Calculated properties

compound & symmetry & method & formation energy [eV/atom] \\
\hline
orthorhombic MoTi₂Si & Ama2 & r2SCAN & -0.5 \\